Formula & Symmetry & Case & Method & Remark & Result \\
\hline
a free-standing (10-10) film of 5 cation layers cut from wurtzite (P63mc) ZnO & - & bare & r2SCAN+rVV10 & not checked against measurements; the k-mesh can miss a band edge & mean electron affinity χ of the two faces, referenced to the bulk conduction band minimum 5.08 eV \\
interstitial O in a TiN(001)/a-HfO$_2$/TiN(001) stack & - & 3.2 Å inside the electrode from interface 1, 8.6×10¹³ per cm² & HSE06 & one site in one model; only its sign was checked against measurements & ΔΦ$_e$, positive for increasing effective work function -0.01 eV \\
alpha-Al$_2$O$_3$ & No. 167 & substitutional Mo impurity at the Al site, in the growth that favours it most, with chemical potentials relative to the elements of 0 eV for Mo and -3.51 eV for Al & r2SCAN with HSE06 band edges & an unsure finite-size correction; not checked against measurements & formation energy in the +3 charge state with the Fermi level at the valence band maximum -5.87 eV; formation energy in the -4 charge state with the Fermi level at the valence band maximum 33.06 eV; formation energy in the -5 charge state with the Fermi level at the valence band maximum 41.77 eV \\
Ru(0001) surface with a 1/4 ML p(2×2) oxygen adlayer in hcp hollow sites & - & C atom (bonded to 3 H and N; one of 10 alike) of intact adsorbed Ta(NMe2)5, coverage 0.99 per nm² & RPBE ΔSCF on r2SCAN+rVV10 geometries & not checked against measurements; the hole is probably overscreened in this small cell & C 1s XPS chemical shift vs. C bonded to 3 H and N in gas-phase Ta[N(CH3)2]5 (adsorbate-free surface work function added) 0.12 eV \\
3C-SiC & - & substitutional Ga impurity at the C site, charge +2, 3 unpaired electrons, no free-carrier scattering & HSE06 (partly with r2SCAN force constants) + T-matrix and Boltzmann transport & the same calculation in r2SCAN missed its lab check on dopants that give free carriers; the defect's scattering is probably a little low; leaves out scattering by the defect's spin or reorientation; may not be converged in the phonon mesh; from a small supercell, whose images affect the defect strongly & n$_{defect}$ for a 10% reduction in κ$_L$ at 300 K 2.1e+18 cm⁻³; n$_{defect}$ for a 50% reduction in κ$_L$ at 300 K 5e+19 cm⁻³ \\
wz-GaN:Mg,Ti with 8.33% Mg and 8.33% Ti as percentages of all cation sites & - & stress-free, one quasi-random Ga40Mg4Ti4N48 cell, single domain & r²SCAN & the same calculation in r2SCAN+rVV10 missed its lab check & piezo coefficient d33 3.7 pm/V; piezo coefficient d31 -1.7 pm/V; piezo coefficient d15 -2.7 pm/V; thin-film piezoelectric coefficient d33,f along c, substrate-clamped 2.71 pm/V \\
Nb2N & P-31m & dissolved Si, rich limits set by the pure elements or spontaneous vacancies, ignoring other compounds & optB86b-vdW on r2SCAN geometries & not checked against measurements; a lower, disordered structure isn't counted; this route is in doubt & equilibrium activation energy for diffusion by the interstitial mechanism, relative to its most stable site (Nb-rich limit) 3.72 eV; equilibrium activation energy for diffusion by the interstitial mechanism, relative to its most stable site (N-rich limit) 4.29 eV \\
gas-phase reaction PMe2(NiPr2) → PMe2 + NiPr2 & - & - & ωB97M-V//PBE0-D3(BJ) & not checked against measurements & BDE at 298 K 291.4 kJ mol⁻¹; ΔG$_r$ at 298 K and 1 bar 231 kJ mol⁻¹; ΔG$_r$ at 500 K and 1 bar 189 kJ mol⁻¹; ΔG$_r$ at 700 K and 1 bar 148 kJ mol⁻¹ \\
Al(CH$_3$)$_3$_ads on rhodium (111) & - & - & detailed balance with unit sticking on RPBE//rev-vdW-DF2 & the same calculation in rev-vdW-DF2 missed its lab check on binding energies & log10 of the desorption rate constant in s⁻¹ at 200 °C 9.3; log10 of the desorption rate constant in s⁻¹ at 300 °C 10.8; log10 of the desorption rate constant in s⁻¹ at 400 °C 11.8 \\
4H-SiC (space group P6₃mc) in which Ge replaces 2.08% of the Si atoms (1.0×10²¹ cm⁻³) & - & periodic array of neutral dopants, site beside 4 C (hexagonal), at the undoped r2SCAN lattice, site symmetry 3m, no spin-orbit coupling & r²SCAN & not checked against measurements; another form is close in energy, and other methods may prefer it & number of free charge carriers in the host bands per impurity atom 0.00 \\
rutile-structured TiO$_2$ with 1 magnesium substituted for titanium and 1 missing oxygen atom per 8 formula units & - & lowest arrangement found, (001) film at 0% biaxial strain, space group Cm, the ideal rutile cell's axes a ≤ b & r2SCAN+rVV10 & not checked against measurements; from finite fields, so perhaps 2-3% low & a-axis high-frequency permittivity ε$_∞$ 5.33; bb component of the electronic dielectric tensor 5.33; high-frequency dielectric constant along c 6.08 \\
aqueous reaction Si(NH$_2$)$_3$-N(SiH$_3$)$_2$ + F⁻ (Si–N cleavage, SiN_x cluster model) & - & 3 further explicit waters, etchant at 1 mol/L, associative path & ωB97M-V/C-PCM//B3LYP-D4 & this method missed its lab check; the change with temperature is unreliable; ωB97M-V's Si-N barriers are far below those from measured etch rates & log10 of the Eyring rate constant per bond (s⁻¹) at 80 °C and 1 M etchant -1.7 \\
MoI adsorbed on the Si-terminated (10$\bar{1}$1) surface of hexagonal MoSi$_2$ & - & - & rev-vdW-DF2 & - & Bader charge on the adsorbate (net) -0.10 e; work-function difference between the surface with and without the adsorbate, one adsorbate per 1.07 nm² 0.07 eV; ω$_{max}$ of the adsorbate (harmonic) 288 cm-1 \\
sphalerite-type GaN with Y occupying 33.3% of the cation sublattice & - & stress-free, one quasi-random Ga32Y16N48 cell & PBEsol & not checked against measurements & a 4.736 Å \\
amorphous InGaZnO4 of low density (4.75 g/cm³) & - & Ga atom (bonded to 4 O; 3.69 Å from the defect) at an O vacancy (charge +2; the missing O was bonded to 1 In and 2 Ga; nearest metals In at 2.5 Å, Ga at 2.6 Å, Ga at 2.8 Å, Zn at 3.3 Å and Zn at 3.3 Å) & r²SCAN & not checked against measurements; a learned potential made the glass; without the cell's charged background, about 0.2 eV higher per unit of positive charge; with the core hole its sign may differ & Ga 1s BE shift (initial state only) vs. mean Ga BE of the defect-free film 0.09 eV; Ga 1s binding energy shift in the initial-state approximation, relative to the same atom without the defect 0.25 eV \\
gas-phase oxidative addition Ru(chd)(CO)2 + HI → RuH(chd)I(CO)2 & - & chd: 1,3-cyclohexadiene & PW6B95-D3(BJ)//ωB97X-D3(BJ) & the same calculation in ωB97M-V missed its lab check on transition metals' reaction enthalpies; a species has a lower, rearranged form; the path may end in a higher isomer of the product & 298 K reaction enthalpy -139.4 kJ mol⁻¹ \\
reaction Al(CH3)2(Cp)* → Al(CH3)2* + (Cp)* on Al/Co-terminated CoAl(110) & - & - & RPBE//rev-vdW-DF2 & a lower path, on which other bonds change too, may exist; further bonds break past the saddle; the reactant is unbound in this method, so this means little & E$_{TS}$ − E$_{IS}$, with the adsorbed reactant as initial state 0.18 eV \\
clean TiN(100) & - & reaction SiMe3(NEt2) → SiMe3* + NEt2* (SiMe3(NEt2) = (diethylamino)trimethylsilane), 1.16 nm² cell, gas at 10 Pa & transition-state theory on optB88-vdW//r2SCAN+rVV10 & r2SCAN+rVV10 missed its lab check on sticking probabilities; the product can fall back, so it assumes a further step that takes 1 s; with estimated vibrations & log10 of the site-normalised net rate (s⁻¹) at 150 °C, parallel reactions not considered -11.7; log10 of the site-normalised net rate (s⁻¹) at 250 °C, parallel reactions not considered -12.2; log10 of the site-normalised net rate (s⁻¹) at 350 °C, parallel reactions not considered -12.6; log10 of the site-normalised net rate (s⁻¹) at 450 °C, parallel reactions not considered -12.8 \\
Ti(N(CH3)2)2Cp adsorbed on Al-terminated γ-TiAl(110) & - & - & RPBE//rev-vdW-DF2 & the same calculation in rev-vdW-DF2 missed its lab check & formation energy relative to Ti(s), CH$_4$(g), NH$_3$(g) and H$_2$(g) 9.35 eV \\
gas-phase reaction Al(dmap)Cl2 → Al(CH3N(CH2)CH3)Cl2 + CH3CHO & - & dmap: 1-dimethylamino-2-propoxide & ωB97M-V//PBE0-D3(BJ) in PySCF & this method missed its lab check on main-group barriers; the saddle lies below the separated products & enthalpy of activation at 298 K for a single step 260.6 kJ mol⁻¹ \\
MoO2I adsorbed on Mo(321) & - & - & rev-vdW-DF2 & some starts fell apart, so it may be short-lived & shortest Mo_ads–Mo_surf distance 2.47 Å; shortest I–Mo bond length between adsorbate and surface 2.89 Å; shortest O–Mo bond length between adsorbate and surface 2.02 Å; internal Mo-I bond length of the adsorbate 3.03 Å; d$_{max}$(Mo-O) within the adsorbate 2.05 Å \\
gaseous Ti(OMe)⁻ & - & triplet, anion of: methoxotitanium & ωB97X-D3(BJ) & - & ZPVE 1.090 eV; lowest harmonic vibrational wavenumber 65 cm-1; highest harmonic frequency 2984 cm-1 \\
β-Si$_3$N$_4$ (0001) with surface densities of 6.0 nm⁻² for NH$_2$ and 6.0 nm⁻² for NH & - & surface N atom (bonded to 2 H and Si, and to Si of the adsorbate; donating an H bond to N; level with the adsorbate-free surface's top heavy atom) beside intact adsorbed SiH2, coverage 0.67 per nm² & PBEsol ΔSCF on r2SCAN+rVV10 geometries & its lab check passed, but had no case like this & E$_B$(N 1s) (adsorbate-free surface E$_{vac}$ = 0, calibrated to one experimental line) 403.02 eV; N 1s chemical shift referenced to the substrate's own N 1s line 2.47 eV \\
oxidation of the Si-Si linkage in SiH$_2$(SiH$_3$)-SiH$_3$ (a molecular model of silicon) in aqueous media with H$_2$SO$_5$ as the oxidant & - & 3 further explicit waters, etchant at 1 mol/L, its parts already together, one-step oxidation & PBE0-D3(BJ)/SMD//B3LYP-D4 & this method missed its lab check; the change with temperature is unreliable & base-10 logarithm of the per-bond Eyring rate in s⁻¹ at 80 °C and a pre-associated etchant concentration of 1 mol L⁻¹ -5.2; base-10 logarithm of the per-bond Eyring rate in s⁻¹ at 130 °C and a pre-associated etchant concentration of 1 mol L⁻¹ -4.0 \\